{"formula": "reaction Ir(C2H4)2(Cp)* → Ir(C2H4)(Cp)* + C2H4* on Ir(111)", "xc": "RPBE//rev-vdW-DF2", "remark": "only an estimate, as no saddle converged; the reactant is unbound in this method, so this means little", "activation barrier relative to the adsorbed reactant [eV]": 1.37}